DFT results

MoRuNi (C2/m), (001) surface, 12.0 Å film / r²SCAN / E_surf: 3.08 J/m^2
(100)-oriented rutile vanadium dioxide surface, 4.6 Å slab / SevenNet-0 (machine-learned potential) / E_surf: 0.65 J/m^2
MnB₂ (manganese diboride) (P6/mmm, #191), (11-20)-oriented surface, 7.5 Å slab / SevenNet-0 (machine-learned potential) (remark: not the ground state) / E_surf: 1.92 J/m^2
W (Im-3m), (110) surface, 6.7 Å film / AM05 / E_surf: 3.73 J/m^2; vs experimental value: W (Im-3m): mean surface energy = 2.8 J/m² (solid-vapor surface)
(010)-oriented marcasite sodium superoxide surface, 8.3 Å slab / GGA-PBEsol / E_surf: 0.36 J/m^2
K₂S (potassium sulfide) (Fm-3m, #225), (111)-oriented surface, 12.5 Å slab / LDA / E_surf: 0.23 J/m^2
(110)-oriented ordered PbTe₀.₅S₀.₅ surface (P4/mmm, #123), 12.6 Å slab / LDA (remark: doubtful: it includes the strain energy of another functional's geometry) / E_surf: 0.20 J/m^2
NaCrSe2 (R-3m), (11-20) surface, 7.6 Å film / MACE-MPA-0 (machine-learned potential) / E_surf: 0.56 J/m^2
(100)-oriented FeTeS surface (Pmn2₁, #31), 7.2 Å slab / GGA-PBE (remark: doubtful: it includes the strain energy of another functional's geometry) / E_surf: 0.91 J/m^2
HfTiGe2Si2 (F222), (110) surface, 4.3 Å film / GGA-PBE (remark: doubtful: it includes the strain energy of another functional's geometry) / E_surf: 1.65 J/m^2
(10-10)-oriented ZrTi₂N₃ surface (P-3m1, #164), 8.0 Å slab / PET-OMAD-S (machine-learned potential) / E_surf: 2.97 J/m^2
(100)-oriented β-gallium oxide surface, 11.8 Å slab / LDA / E_surf: 0.75 J/m^2
(001)-oriented IrCoSi₂ surface (P2₁, #4), 13.9 Å slab / revPBE (remark: doubtful: it includes the strain energy of another functional's geometry) / E_surf: 1.53 J/m^2
(110)-oriented NaPtInPb surface (F-43m, #216), 7.3 Å slab / LDA (remark: doubtful: it includes the strain energy of another functional's geometry) / E_surf: 0.45 J/m^2
(110)-oriented Nb₂Cr₂CN surface (P4mm, #99), 4.3 Å slab / GGA-PBEsol (remark: doubtful) / E_surf: 2.25 J/m^2
Sc2O3 (P-3m1), (0001) surface, 22.2 Å film / GGA-PBEsol / E_surf: 0.61 J/m^2
(110)-oriented CoNiAl₂ surface (P4/mmm, #123), 4.1 Å slab / MACE-MPA-0 (machine-learned potential) / E_surf: 1.91 J/m^2
(001)-oriented FeSi-type ruthenium monosilicide surface, 7.0 Å slab / SCAN (remark: doubtful: it includes the strain energy of another functional's geometry) / E_surf: 2.38 J/m^2
stishovite (silica) (P4₂/mnm, #136), (001)-oriented surface, 9.4 Å slab / non-SCC DFTB (tight binding) / E_surf: 2.36 J/m^2; vs experimental value: SiO2 (phase not stated): mean surface energy = 0.287 J/m² (surface free energy in vacuo)
(010)-oriented HgP₄ surface (P2₁/c, #14), 10.4 Å slab / GGA-PBEsol / E_surf: 0.64 J/m^2
(10-10)-oriented AuCu₃Sn₄ surface (P-3m1, #164), 7.2 Å slab / PBE+D3(BJ) (remark: doubtful: it includes the strain energy of another functional's geometry) / E_surf: 1.30 J/m^2
(110)-oriented zinc blende gallium phosphide surface (F-43m, #216), 7.7 Å slab / PBE+D4 / E_surf: 1.08 J/m^2; vs experimental value: surface energy = 1.9 J/m² (zinc-blende, (110) face)
(001)-oriented PtPdTe₄ surface (P2₁/c, #14), 13.3 Å slab / GGA-PBEsol / E_surf: 0.40 J/m^2
(001)-oriented β-antimony tetroxide surface, 6.5 Å slab / GGA-PBEsol / E_surf: 1.24 J/m^2
(101)-oriented Cs₂SnBr₂I₄ surface (I4/mmm, #139), 20.5 Å slab / vdW-DF2 (remark: doubtful: it includes the strain energy of another functional's geometry) / E_surf: 0.16 J/m^2
(100)-oriented tetragonal strontium titanate surface, 11.1 Å slab / GGA-PBE / E_surf: 0.87 J/m^2
(100)-oriented NiPb₃P₄ surface (I-42m, #121), 5.9 Å slab / GGA-PBE / E_surf: 0.21 J/m^2
ScNbSi2 (Pmn21), (100) surface, 3.7 Å film / GGA-PBEsol / E_surf: 2.01 J/m^2
(100)-oriented RbMnSb surface (P4/nmm, #129), 6.9 Å slab / GGA-PBEsol (remark: not the ground state) / E_surf: 0.30 J/m^2
(111)-oriented L12 PdCu₃ surface (Pm-3m, #221), 4.3 Å slab / MEAM (force field) / E_surf: 1.28 J/m^2
CuAlTe₂ (copper aluminum ditelluride) (I-42d, #122), (110)-oriented surface, 6.4 Å slab / CHGNet 0.3.0 (machine-learned potential) / E_surf: 0.15 J/m^2
(10-10)-oriented PtCuSn₂ surface (P-3m1, #164), 10.6 Å slab / LDA / E_surf: 1.13 J/m^2